Q: What does r²SCAN give for SrPdGa$_{4}$ (space group #63)?
A: The calculated E$_{gap}$ is 0.00 eV.

Task: estimate the HSE06 result for BaCaS$_{2}$(11-20) (space group #194) (8.3 Å thick layer).
Answer: calculated E$_{gap}$ 3.09 eV

Q: What does HSE06 give for a (110)-cut slab of W$_{2}$PtPd$_{3}$ (approximately 9 Å thick, indexed in the ordered unit cell, with Ag on the outermost Pd sites)?
A: The calculated E$_{gap}$ is 0.00 eV.

Task: estimate the HSE06 result for MgYScAl (space group #216).
Answer: calculated E$_{gap}$ 0.00 eV

Task: estimate the r²SCAN result for BaIrP (space group #64).
Answer: calculated E$_{gap}$ 0.00 eV

Task: estimate the HSE06 result for In$_{2}$SbBi(1 1 0) (space group #122) (4.7 Å thick layer).
Answer: calculated E$_{gap}$ 1.42 eV

Task: estimate the HSE06 result for Ta$_{5}$Co(1 0 0) (space group #65) (9.1 Å thick layer).
Answer: calculated E$_{gap}$ 0.00 eV

Q: What does HISS give for Rb$_{4}$NiO$_{4}$ (space group #12)?
A: The calculated E$_{gap}$ is 1.78 eV.